DFT results

compound, symmetry, functional, avg. Bader vol. (V) [Å³], avg. Bader vol. (Ir) [Å³]
V₃Ir₅, "Amm2, No. 38", r2SCAN, 8.9, 16.7